Calculated properties

- NbIr2Al [No. 225]: BLYP formation energy -0.6 eV/atom
- Na3SbF6 [No. 146]: HSE06 formation energy -2.7 eV/atom
- InAl7P2As6 [No. 6]: PBEsol+D3(BJ) (remark: doubtful: it includes the strain energy of another functional's geometry) formation energy -0.4 eV/atom
- Ti2Nb4Ni9 [No. 12]: HSE06 (remark: doubtful: it includes the strain energy of another functional's geometry) formation energy -0.1 eV/atom
- LiBiO2 [P63/mmc]: r2SCAN formation energy -1.4 eV/atom
- TiPt3SiGe [P-6m2]: r2SCAN formation energy -0.4 eV/atom
- Co2Pt2Ni3 [R-3m]: PBEsol formation energy 0.0 eV/atom
- RuPtAg2Al4 [P4mm]: vdW-DF-cx (remark: doubtful: it includes the strain energy of another functional's geometry) formation energy -0.4 eV/atom
- Rb2NbCl6 [Fm-3m]: PBEsol formation energy -1.7 eV/atom [expt.: formation enthalpy = -1619 kJ/mol]
- Mg4ZnCdSe6 [No. 5]: LDA (remark: doubtful: it includes the strain energy of another functional's geometry) formation energy -1.0 eV/atom
- HfMoS2Te2 [P3m1]: r²SCAN+rVV10 formation energy -0.9 eV/atom
- strontium thioaluminate [No. 97]: PBEsol formation energy -1.5 eV/atom
- Fe2Ga2Se5 [No. 164]: r²SCAN+rVV10 (remark: not the ground state) formation energy -0.4 eV/atom
- PbHg4Se2Te3 [I-4m2]: PET-OMat-S (machine-learned potential) formation energy -0.2 eV/atom
- Nb3Co2RuSi3 [P3m1]: r2SCAN formation energy -0.3 eV/atom
- HfVAl2N2 [No. 38]: LDA (remark: doubtful: it includes the strain energy of another functional's geometry) formation energy -0.9 eV/atom